DFT results

Crystal	Case	Functional	Remark	VIE [eV]	Adiabatic ionization potential [eV]	Vertical electron affinity EA_v [eV]	Adiabatic electron affinity [eV]	Vertical electron detachment energy of the anion [eV]
gaseous Pd(allyl)F	name: (allyl)fluoropalladium	ωB97M-V//ωB97X-D3(BJ)	not checked against measurements	9.12	8.81	0.75	1.31	1.67